Computed values

rhombohedral Sc$_{2}$AuAl$_{3}$ (space group R$\bar{3}$m), point defect C$_{i}^{0}$, 24-atom cell, from the pure elements | PET-OMat-S (machine-learned potential) | formation energy: 1.4 eV
(001)-oriented monoclinic MgFeF$_{4}$ surface (space group C2/c), 5.3 Å film | PBEsol | largest spin moment on one atom: 3.565 μB
cubic TiTaCr$_{4}$ (space group F$\bar{4}$3m), point defect Ti$_{Cr}^{0}$, 24-atom cell, from the pure elements | PET-OMat-S (machine-learned potential) | formation energy: 0.5 eV
monoclinic N$_{2}$SI$_{2}$ (space group P2$_{1}$/c) | r²SCAN+D3(BJ) | volume: 28 Å³/atom
cubic La$_{3}$S$_{4}$ (space group I$\bar{4}$3d), point defect Br$_{S}$, 1 in 16 | r2SCAN | lattice constant a: 8.794 Å | mean distance from the doped site to its 9 nearest neighbours: 3.248 Å | change in volume per atom: 1.211 %
(110)-oriented tetragonal Co$_{3}$Zn surface (space group P4/mmm), 8.9 Å film | r2SCAN | work function: 4.4 eV
Au4In2Sb (space group R-3m), (11-20) surface, 5.4 Å film | PBEsol | surface energy: 0.7 J/m2
monoclinic BaSrIn$_{4}$P$_{4}$ (space group P2/m) | r2SCAN | density: 4.912 g/cm³ | mean distance to the nearest neighbour: 2.742 Å | lattice constant a: 7.215 Å | lattice constant b: 4.166 Å | lattice constant c: 9.401 Å | β of the conventional cell: 104.8 °
Ga4Se3Te3 (space group Cm), (010) surface, 4.0 Å film | r²SCAN+rVV10 (remark: doubtful: it includes the strain energy of another functional's geometry) | surface energy: 0.4 J/m2
Sc$_{4}$TiAs$_{5}$, (100) surface slab, about 8 Å thick ({310} on the underlying cubic axes), with Hf for the outermost Sc | PBEsol | density of states within about 0.2 eV of the Fermi level: 0.519 states/eV per atom
IrRh2Ni2Al5 (space group R3m), (11-20) surface, 6.2 Å film | N12 | work function: 4.6 eV
Ca2PdCuAl4 (space group Amm2) | PBEsol | density of states within about 0.2 eV of the Fermi level: 0.405 states/eV per atom | shear modulus (Hill average): 41.88 GPa | Young's modulus (Hill average): 103.0 GPa | Poisson's ratio (Hill average): 0.230 | longitudinal speed of sound in a polycrystal: 5.515 km/s | transverse speed of sound in a polycrystal: 3.268 km/s